Simulation summary

Within r2SCAN+SOC, Al₂MgO₆Te (C2/c, no. 15) is found to have a valence spin splitting of 0.00 meV, a valence spin splitting coefficient α of 0.00 eV Å, a conduction spin splitting of 0.00 meV and a conduction spin splitting coefficient α of 0.00 eV Å. Within r2SCAN meta-GGA, RbLiCmO₃ (Cmcm, no. 63) is found to have a sizes of spin moments (with spin-orbit coupling, Cm) of 5.41 μB and a net spin moment (with spin-orbit coupling) of 5.82 μB per formula unit. Within r2SCAN meta-GGA, Gd₃InO₆ (R-3, no. 148) is found to have a gap slope with pressure of 31.1 meV/GPa, a theoretical gap slope with log volume of -4.56 eV, a theoretical least direct gap slope with log volume of -5.18 eV, a log moment slope with log volume of 0.02 and a hydrostatic bulk modulus of 147 GPa. Within r2SCAN+rVV10 shifted to the HSE06 gap, Br₂Ca₂O₂Zn (I4/mmm, no. 139) is found to have a refractive index at 589 nm (across c) of 1.93 and a refractive index at 589 nm (along c) of 1.95.